First-principles data

When ZnO (P63mc) is measured, the defect level below the conduction band is 53 meV, or 0.053 eV (for Al, donor, dilute limit). When ZnO (wurtzite, P63mc) is measured, the defect level below the conduction band is 53 meV (for Al, donor, Zn site). At the HSE06 + a hydrogenic model with r2SCAN's band mass level, Al on the Zn site in wurtzite zinc oxide (P63mc) (remark: the host's gap may be too narrow; this method missed its lab check) shows a transition level above valence band (+1/0) of 2.51 eV and a transition level below conduction band (+1/0) of 0.03 eV.
According to harmonic transition-state theory on r2SCAN+rVV10//rev-vdW-DF2, the reaction TiCpNCl2* + H* → TiCpNCl* + HCl* on N/Ti-terminated TiN(100) (remark: the same calculation in rev-vdW-DF2 missed its lab check on barriers; a lower minimum lies just before the saddle; probably too high; only an estimate, as no saddle converged; a reactant or product has no intact minimum) has a log10 of the forward rate constant in s⁻¹ (200 °C, per site at unit coverages) of -9.4, a log10 of the forward rate constant in s⁻¹ (300 °C, per site at unit coverages) of -5.0 and a log10 of the forward rate constant in s⁻¹ (400 °C, per site at unit coverages) of -2.0.
According to DD-r2SCAN, S on the O site in cubic indium oxide (N↑ − N↓ equivalent to 0 μB at q = +4 and 1 μB at q = +3, higher-lying local minimum at q = +4) (remark: the same atoms are lower as another defect; one charge is never the lowest (negative U); from an extrapolated curve; such values missed their lab check) has a relaxation energy (charge +4, from the geometry of charge +3) of 2.14 eV and a relaxation energy (charge +3, from the geometry of charge +4) of 3.20 eV.
At the rev-vdW-DF2 level, an ordered monolayer of the phosphonic acid C10H6F17O3P (R-PO(OH)2 → RPO3H* + H*, R = 1H,1H,2H,2H-perfluorodecyl, H* on a surface anion) on bare (101) surface of anatase TiO2 (2.58 molecules per square nanometre, with 1 in the computational cell) (remark: this kind of calculation missed its lab check; such tilts were far too large) shows a tilt of the tails from the surface normal of 49 degrees.
According to harmonic transition-state theory on r2SCAN+rVV10//rev-vdW-DF2, the reaction Rh(MeCp)(chd)* → Rh(MeCp)* + chd* on Rh(211) (chd: 1,3-cyclohexadiene) (remark: the same calculation in rev-vdW-DF2 missed its lab check on barriers; DFT didn't follow the whole path; the slab's lower magnetic state isn't used) has a log10 of the forward rate constant in s⁻¹ (200 °C) of 11.8, a log10 of the forward rate constant in s⁻¹ (300 °C) of 12.0, a log10 of the forward rate constant in s⁻¹ (400 °C) of 12.2, a log10 of the backward rate constant in s⁻¹ (300 °C, per site at unit coverages) of -7.8 and a log10 of the reaction probability per collision from the gas (300 °C) of 0.0.
At the r2SCAN meta-GGA level, a vacancy of O next to a vacancy of O in InGaZnO4 (P2/m) (with its cations ordered, in its lowest form at each charge) (remark: its two charges lie on unlike sites or axes; one charge would lose its carrier to a band; not checked against measurements) shows a transition level above valence band (+2/0) of 1.84 eV, a pressure coefficient of the transition level's height above the valence band (+2/0) of -57 meV/GPa and a pressure coefficient of the transition level's depth below the conduction band (+2/0) of 77 meV/GPa.
According to optB88-vdW//rev-vdW-DF2, the reaction Ti(N(CH3)2)Cl* → Ti(N(CH3)2)* + Cl* on Al-terminated γ-TiAl(110) (remark: this method puts whole depositions too far uphill) has a reaction energy (each species adsorbed separately) of 0.99 eV.
According to r2SCAN molecular dynamics, one impact of a neutral 25 eV Ar atom on amorphous SiO2 with 4.1 Si-CH3 per nm² (incident along the normal, aimed at a point 0.1 Å from the highest Si atom, on a line that passes 1.28 Å from H 1.7 Å above the top and 1.40 Å from C 0.8 Å above the top, slab at 0 K, depths below the host's highest atom, negative above it) (remark: the total energy wasn't well conserved; one trajectory, not a mean; a learned potential made the glass) has a kinetic energy of the slab (at 1.2 fs) of 0.00 eV, a kinetic energy of the slab (at 7.1 fs) of 0.00 eV, a kinetic energy of the slab (at 13 fs) of 0.04 eV, a kinetic energy of the slab (at 19.1 fs) of 0.66 eV, a kinetic energy of the slab (at 25.5 fs) of 2.49 eV and a kinetic energy of the slab (at 34.3 fs) of 5.97 eV.
According to PBEsol on r2SCAN geometries, Ir on Ru's site in amorphous Ru37Ta37N26 (mean over sites) (remark: not checked against measurements; a learned potential made the glass; only 2 sites gave a value; sites were chosen for an easy hop of the host's atom) has a barrier to hop into a neighbouring Ru vacancy of 1.55 eV.
According to r2SCAN+rVV10, W_3/1T-HfS2 (monolayer) (remark: this method missed its lab check; reactions weren't searched for, so a lower one may exist) has an energy of a form that breaks surface bonds, relative to the lowest intact form of -3.16 eV.
At the scalar-relativistic r2SCAN level, the Be–Ba pair (neutral atoms, isolated) (lowest electronic state found, relative to the separated-atom limit) (remark: not checked against measurements) shows an interaction energy (1.5 Å apart) of 9.293 eV, an interaction energy (1.6 Å apart) of 6.578 eV, an interaction energy (1.8 Å apart) of 3.359 eV, an interaction energy (2 Å apart) of 1.531 eV, an interaction energy (2.2 Å apart) of 0.495 eV and an interaction energy (2.4 Å apart) of -0.033 eV.
At the rev-vdW-DF2 level, SiBr2N(CH3)2(a) → N(CH3)2(a) + SiBr2(a) at the Si-terminated WSi2(112) surface, tetragonal polymorph shows a N-Si distance in the transition state (breaking bond) of 2.69 Å, a magnitude of the transition state's imaginary frequency (rigid slab) of 27 cm-1, a net Bader charge on the adsorbate in the transition state of -0.70 e and a zero-point correction to the forward barrier of -0.05 eV.